At the PBEsol level, orthorhombic KLiBr2 (potassium lithium bromide) (#63) shows a lowest zone-center optical phonon frequency (negative if imaginary) of -29.19 cm^-1.
At the PET-MAD-S 1.6 (machine-learned potential) level, orthorhombic Au2GeSb (#59) shows a lowest zone-center optical phonon frequency (negative if imaginary) of 29.35 cm^-1.
According to EAM (force field), tetragonal FePt4Ni4 intermetallic (#139) has a lowest zone-center optical phonon frequency (negative if imaginary) of 88.98 cm^-1.
According to SevenNet-0 (machine-learned potential), tetragonal AgCu2Al intermetallic (#99) (remark: doubtful: it relaxed to a cell whose proportions differ from the given one's by over 8%) has a lowest zone-center optical phonon frequency (negative if imaginary) of 105.8 cm^-1.
According to PET-OMat-S (machine-learned potential), orthorhombic Hf6CoPd2 intermetallic (#38) has a lowest zone-center optical phonon frequency (negative if imaginary) of 46.79 cm^-1.
At the PET-OMat-S (machine-learned potential) level, TiRuCoGe (F-43m) shows a lowest zone-center optical phonon frequency (negative if imaginary) of 192.0 cm^-1.
According to PET-OMat-S (machine-learned potential), monoclinic MnAu8Cu2 intermetallic (#12) has a lowest zone-center optical phonon frequency (negative if imaginary) of 49.14 cm^-1.
At the PBEsol level, monoclinic ScNi8P2 (scandium nickel phosphide) (#12) shows a lowest zone-center optical phonon frequency (negative if imaginary) of 124.1 cm^-1.
According to MEAM (force field), rhombohedral W4Ni9 intermetallic (#166) (remark: doubtful: it relaxed to a cell whose proportions differ from the given one's by over 8%) has a lowest zone-center optical phonon frequency (negative if imaginary) of 189.1 cm^-1.
At the PET-OMAD-S (machine-learned potential) level, rhombohedral Nb2WTiC4 (niobium tungsten titanium carbide) (#160) shows a lowest zone-center optical phonon frequency (negative if imaginary) of 78.77 cm^-1.
According to MACE-MPA-0 (machine-learned potential), Sc2AgGa2 (P4/mbm) has a lowest zone-center optical phonon frequency (negative if imaginary) of 49.85 cm^-1.
According to SevenNet-0 (machine-learned potential), orthorhombic Ni2AgCu5 intermetallic (#25) has a lowest zone-center optical phonon frequency (negative if imaginary) of 53.41 cm^-1.
According to MACE-MPA-0 (machine-learned potential), tetragonal NbNi4Al5 intermetallic (#123) has a lowest zone-center optical phonon frequency (negative if imaginary) of 86.35 cm^-1.
According to EAM (force field), orthorhombic W5Ag intermetallic (#65) has a lowest zone-center optical phonon frequency (negative if imaginary) of 114.6 cm^-1.
At the LDA level, cubic AuInSn intermetallic (#216) shows a lowest zone-center optical phonon frequency (negative if imaginary) of 120.3 cm^-1.
At the PBEsol level, hexagonal PtNi2Cu3 intermetallic (#187) shows a lowest zone-center optical phonon frequency (negative if imaginary) of 46.57 cm^-1.
At the r²SCAN level, rhombohedral Al2AsSb (#166) shows a lowest zone-center optical phonon frequency (negative if imaginary) of 94.16 cm^-1.
According to MACE-MPA-0 (machine-learned potential), trigonal PdAuNiSn2 intermetallic (#156) has a lowest zone-center optical phonon frequency (negative if imaginary) of 30.71 cm^-1.
According to PET-OMAD-S (machine-learned potential), ZrPd2Si2 (Cmc21) has a lowest zone-center optical phonon frequency (negative if imaginary) of 85.27 cm^-1.
At the PET-MAD-S 1.6+D3(BJ) (machine-learned potential) level, monoclinic ZrPtSe4 (zirconium platinum selenide) (#12) shows a lowest zone-center optical phonon frequency (negative if imaginary) of 29.05 cm^-1.
According to PBEsol, tetragonal Fe4IrAl5 intermetallic (#123) has a lowest zone-center optical phonon frequency (negative if imaginary) of 89.16 cm^-1.
According to PET-OMat-S (machine-learned potential), cubic V4SbSe8 (#216) has a lowest zone-center optical phonon frequency (negative if imaginary) of 29.42 cm^-1.
At the PBEsol level, NiAuSn4 (P4/mmm) shows a lowest zone-center optical phonon frequency (negative if imaginary) of 59.02 cm^-1.
At the MACE-MPA-0 (machine-learned potential) level, orthorhombic Sc2ZnN (scandium zinc nitride) (#63) shows a lowest zone-center optical phonon frequency (negative if imaginary) of 85.96 cm^-1.